Formula; Space group; Case; Method; Remark; Result
aqueous oxidation of the Si-Si bond of SiH2(OH)-SiH2BH3⁻ (a cluster model of boron-doped silicon) by HO2⁻; -; 3 more waters included explicitly, 1 mol dm⁻³ etchant, oxidation proceeds stepwise; ωB97M-V/SMD//B3LYP-D4; "this method missed its lab check; the change with temperature is unreliable; continuum solvation is poor at so high a charge"; "Gibbs energy barrier at 80 °C (largest rise from the reactants or any minimum reached first) 64.7 kJ/mol; log10 of the Eyring rate per bond in s⁻¹ (80 °C, 1 mol/L of etchant) 3.3"
OsAl; Pm-3m, cubic; antisite mixing between the sublattices, LRO parameter 0.00, ordered = 1, random = 0; PBEsol; "the lattice partly rebuilt itself on relaxing; a cell changed shape, which a film might not allow"; "typical distance from Al to the nearest Al 2.66 Å; typical distance from Al to the nearest Os 2.57 Å; typical distance from Os to the nearest Os 2.65 Å"
clean RuAl(110) slab; -; C atom (bonded to H and 2 C, and to 2 Ru of the surface) of intact adsorbed Ru(EtCp)2, adsorbate coverage of 1.00 per nm²; RPBE ΔSCF on r2SCAN+rVV10 geometries; "not checked against measurements; partly dissociated, with a bond stretched by over 18%; at best metastable, as a reacted form is lower"; core-level C 1s binding-energy shift (relative to C bonded to H, 2 C and Ru in gaseous Ru(EtCp)2, 1.43, 1.43 and 2.18 Å from its heavy neighbours, after adding the adsorbate-free surface's work function) -0.59 eV
Cl_N(inner) in freestanding 1L MoSi2N4; -; -; rev-vdW-DF2; such values missed their lab check; "transition level above valence band (+1/0) 0.19 eV; transition level below conduction band (+1/0) 1.58 eV; transition level relative to the vacuum level (+1/0) -5.39 eV"